Computed values

| Crystal | Symmetry | Functional | Remark | Formation energy from the elements [eV atom⁻¹] |
|---|---|---|---|---|
| Ni3Mo | P63/mmc | r²SCAN | - | 0.01 |
| dilithium disulfide | F-43m | WC | doubtful: it includes the strain energy of another functional's geometry | -0.30 |
| YGaO3 | R3c | LDA | doubtful: it includes the strain energy of another functional's geometry | -3.04 |
| CsClF6 | R-3m | LDA | - | -1.51 |
| Hf3MoN3 | R3m | PET-MAD-S 1.6 (machine-learned potential) | - | -1.14 |
| MgIrNiGa | F-43m | r²SCAN-L | - | -0.42 |
| InAuAg2 | P4/mmm | SCAN+rVV10 | - | -0.14 |
| Fe3Sn | Pm-3m | HSE06 | doubtful | 0.00 |